First-principles data

With LDA, we obtain for Fe3SO6 (space group R3) a DOS within ~0.2 eV of E_F of 0.701 states/eV per atom, a spin polarisation of the electronic states near the Fermi level of -72.38 % and a largest local magnetic moment (spin contribution) of 3.435 μ_B.
Calculations on Li4NiPdAs4 (lithium nickel palladium arsenide) (space group C2/m) ((001) biaxial strain, ε = -1%) with PBE yield a DOS within ~0.2 eV of E_F of 0.192 states/eV per atom.
With PBEsol, we obtain for AlZr2N MAX phase ((0001) biaxial strain, ε = +2.4%) a DOS within ~0.2 eV of E_F of 0.395 states/eV per atom, an E(ε) − E(0) of 16.12 meV per atom and an avg. in-plane stress (+ = tension) of 6.593 GPa.
With AM05+SOC, we obtain for rock-salt HfN a DOS within ~0.2 eV of E_F of 0.298 states/eV per atom and an average electron speed at the Fermi level of 10.88 10⁵ m/s.
Calculations on intermetallic CaY (space group Pm-3m) with PBE yield a DOS within ~0.2 eV of E_F of 1.693 states/eV per atom and an average electron speed at the Fermi level of 2.285 10⁵ m/s.
Calculations on NbWO4 (niobium tungsten oxide) (space group Cmmm) (-2.4% biaxial (100) strain at constant perpendicular cell length) with LDA yield a DOS within ~0.2 eV of E_F of 0.439 states/eV per atom, an E(ε) − E(0) of 32.99 meV per atom and an avg. in-plane stress (+ = tension) of -20.50 GPa.
With WC, we obtain for HfMoSi (hafnium molybdenum silicide) (space group Ima2) a DOS within ~0.2 eV of E_F of 0.562 states/eV per atom.
Calculations on Nb2CN (space group P4/mmm) (+1% biaxial strain in the (001) plane) with r2SCAN yield a DOS within ~0.2 eV of E_F of 0.432 states/eV per atom, an average electron speed at the Fermi level of 8.142 10⁵ m/s and an avg. in-plane stress (+ = tension) of 6.673 GPa.
With PBEsol, we obtain for Zr2Ti2VN5 (zirconium titanium vanadium nitride) (space group R-3m) a DOS within ~0.2 eV of E_F of 0.470 states/eV per atom.
Calculations on intermetallic AgPt (space group P-6m2) with BLYP yield a DOS within ~0.2 eV of E_F of 0.456 states/eV per atom, an average electron speed at the Fermi level of 7.816 10⁵ m/s, a direction-averaged Drude plasma frequency of 6.583 eV, an unscreened plasma energy in the basal plane of 7.168 eV, a Drude ħω_p (c-axis component) of 5.222 eV and a direction-averaged ρλ of 9.099 10⁻¹⁶ Ω m².
Calculations on L12 Ir3Nb with r2SCAN yield a DOS within ~0.2 eV of E_F of 0.345 states/eV per atom, an average electron speed at the Fermi level of 6.510 10⁵ m/s, a G_H of 218.1 GPa, an isotropic Young's modulus in the Voigt–Reuss–Hill (VRH) scheme of 539.2 GPa, an elastic stiffness coefficient c11 of 560.7 GPa and an elastic stiffness coefficient c12 of 230.3 GPa.
With revPBE, we obtain for ordered Hf0.5Zr0.5C (space group R-3m) (+1.5% shear deformation between [1-100] and [0001]) a DOS within ~0.2 eV of E_F of 0.147 states/eV per atom.
With PBEsol, we obtain for FePdNi2 (space group Pmm2) (+0.75% shear strain between [010] and [100]) a DOS within ~0.2 eV of E_F of 0.793 states/eV per atom, a spin polarisation of the electronic states near the Fermi level of -62.65 %, a largest local magnetic moment (spin contribution) of 3.040 μ_B, an E(ε) − E(0) of 0.270 meV per atom and a σ_shear of 0.976 GPa.
Calculations on intermetallic W7Ta (space group C2/m) with WC yield a DOS within ~0.2 eV of E_F of 0.399 states/eV per atom.
Calculations on intermetallic CoNiAl (space group P3m1) with WC yield a DOS within ~0.2 eV of E_F of 1.067 states/eV per atom, an average electron speed at the Fermi level of 2.121 10⁵ m/s, a spin polarisation of the electronic states near the Fermi level of -34.40 % and a largest local magnetic moment (spin contribution) of 1.068 μ_B.
Calculations on C15 ZrMo2 (space group Fd-3m) with r2SCAN yield a DOS within ~0.2 eV of E_F of 0.513 states/eV per atom.
Calculations on intermetallic PdNi6 (space group Immm) ((010) biaxial strain, ε = +1.6%) with PBE yield a DOS within ~0.2 eV of E_F of 1.589 states/eV per atom, a spin polarisation of the electronic states near the Fermi level of -79.82 % and a largest local magnetic moment (spin contribution) of 0.713 μ_B.
Calculations on Fe3NiB4 (iron nickel boride) (space group Imm2) (uniaxial strain ε = -1% along [001]) with PBEsol yield a DOS within ~0.2 eV of E_F of 0.541 states/eV per atom, a spin polarisation of the electronic states near the Fermi level of -55.54 %, a largest local magnetic moment (spin contribution) of 1.339 μ_B, an E(ε) − E(0) of 1.119 meV per atom and a σ (uniaxial, tension positive) of -4.500 GPa.
Calculations on TiPdZn2 (space group Fm-3m) (+2.4% uniaxial strain along [110], other dimensions held) with AM05 yield a DOS within ~0.2 eV of E_F of 0.506 states/eV per atom, an average electron speed at the Fermi level of 3.123 10⁵ m/s, an E(ε) − E(0) of 7.397 meV per atom and a σ (uniaxial, tension positive) of 6.461 GPa.
Calculations on A15 CoV3 (using the V3Rh cell parameters) with optB86b-vdW (remark: doubtful) yield a DOS within ~0.2 eV of E_F of 0.887 states/eV per atom.
With PBEsol, we obtain for CuBiSe2 (copper bismuth selenide) (space group R-3m) a DOS within ~0.2 eV of E_F of 0.161 states/eV per atom and an average electron speed at the Fermi level of 4.798 10⁵ m/s.
Calculations on Sc2AuZnGe2 (scandium gold zinc germanide) (space group Pmm2) with rSCAN yield a DOS within ~0.2 eV of E_F of 0.412 states/eV per atom.
With PW91, we obtain for rock-salt ZrAs ((001) biaxial strain, ε = +1%) a DOS within ~0.2 eV of E_F of 0.534 states/eV per atom and an average electron speed at the Fermi level of 6.955 10⁵ m/s.
Calculations on ScPt3 (space group Pm-3m) (on the lattice of ScGa3) with r2SCAN+rVV10 yield a DOS within ~0.2 eV of E_F of 0.724 states/eV per atom, an average electron speed at the Fermi level of 3.864 10⁵ m/s, a G_H of 79.53 GPa, an isotropic Young's modulus in the Voigt–Reuss–Hill (VRH) scheme of 205.0 GPa, an elastic stiffness coefficient c11 of 244.2 GPa and an elastic stiffness coefficient c12 of 120.7 GPa.